Calculated properties

We ran rev-vdW-DF2//r2SCAN+rVV10 on the etch step *Al + *NH2 + HF(g) + H2O(g) → *Al-F + H2O(g) + NH3(g) (HF turning NH2 into NH3, with H2O as the proton's relay) on (0001) surface of AlN with 3/4 of the first-layer aluminum atoms bonded to NH2 and 1/4 to NH3 (supercell cross-section 1.00 nm²) (remark: not checked against measurements; includes a rearrangement after desorption; the polar slab has an unscreened field) and found that its desorption energy of both gaseous products is -2.00 eV. We ran HSE06-D3(BJ)//r2SCAN+rVV10 with a CCSD(T) cluster correction on the etch step (*O)2Si(CH3)2 + HF(g) + NH3(g) → (*O)2SiF(CH3) + CH4(g) + NH3(g) (HF replacing CH3, with NH3 as the proton's relay) on a-SiO2 (4.1 Si-CH3/nm²) (site: Si, initial bonds: O 1.64 Å, O 1.65 Å, C 1.84 Å, C 1.85 Å, bond broken: 1.84 Å, cell area: 1.45 nm²) (remark: not checked against measurements; a better way to the gas may need less; may include the release of crowding strain; one patch of a glass that a learned potential made; one site of one small amorphous model) and found that its desorption energy of both gaseous products is 0.41 eV. When the etch step *Ga + *OH + HF(g) + H2O(g) → *Ga-F + H2O(g) + H2O(g) (HF turning OH into H2O, with H2O as the proton's relay) on GaAs(110), with one OH on each top Ga and one H on each top As (1.35 nm^2 surface supercell) is calculated with rev-vdW-DF2//r2SCAN+rVV10 (remark: not checked against measurements; a better way to the gas may need less; the surface is metastable, as it has a lower form), the desorption energy of both gaseous products is 1.32 eV. We ran RPBE//r2SCAN+rVV10 on the etch step *Hf + *OH + HF(g) + NH3(g) → *Hf-F + H2O(g) + NH3(g) (HF turning OH into H2O, with NH3 as the proton's relay) on hydroxylated monoclinic HfO2(-111) slab with surface densities of 2.3 terminal OH, 2.3 bridging OH and 2.3 H2O per nm² (1.31 nm^2 surface supercell) (remark: not checked against measurements; a better way to the gas may need less; the product is barely a minimum) and found that its desorption energy of both gaseous products is 0.64 eV.